{"formula": "InGaZnO4 (amorphous)", "case": "O atom (bonded to 3 In and 1 Ga at 1.91 to 2.34 Å), non-defective cell, melt-quench realization 8", "xc": "HSE06 on r2SCAN geometries", "remark": "such values missed their lab check; a learned potential made the glass", "quadrupole coupling C_Q of ¹⁷O [MHz]": 3.57}